Calculated properties

Formula; Space group; Functional; Result
Ba2PdSi3; Fmmm; r²SCAN; "Ba 5p orbital occupancy per atom 6.0; mean energy of the filled barium 5p states measured from the Fermi level -13.41 eV; Pd 4d orbital occupancy per atom 9.4; mean energy of the filled palladium 4d states measured from the Fermi level -2.98 eV; Si 3p orbital occupancy per atom 3.3; mean energy of the filled silicon 3p states measured from the Fermi level -2.50 eV"
Zr2Rh2Ga; Immm; r²SCAN; "Ga 4p orbital occupancy per atom 2.3; mean energy of the filled gallium 4p states measured from the Fermi level -3.18 eV"
Sc₂Pd₈Te; P4/mmm; r²SCAN; "Te 5p orbital occupancy per atom 4.0; mean energy of the filled tellurium 5p states measured from the Fermi level -4.99 eV"
C₉H₇BN₁₀; P1̄; r²SCAN+rVV10; "C 2p orbital occupancy per atom 2.8; mean energy of the filled carbon 2p states measured from the valence band edge -4.74 eV; H 1s orbital occupancy per atom 0.7; mean energy of the filled hydrogen 1s states measured from the valence band edge -5.67 eV; B 2p orbital occupancy per atom 1.6; mean energy of the filled boron 2p states measured from the valence band edge -7.43 eV"